Q: What does AM05 give for KLaTi2O6 (space group P4/mmm) (-0.8% biaxial strain in the (001) plane) (remark: doubtful)?
A: The electron effective mass is 0.60 mₑ.